First-principles data

r2SCAN+rVV10 gives Sr-doped polar orthorhombic ZrO₂ (Pca2₁) with Sr on 3.12% of cation sites and charge-compensating vacancies on 1.56% of O sites (clamped to the polar phase's (001) plane at +2% biaxial strain, in its own lowest orientation, one quasi-random Zr31SrO63 cell) a Bader charge of Sr (average) of 1.60 e, a Bader charge of Zr (average) of 2.69 e and a Bader charge of O (average) of -1.35 e.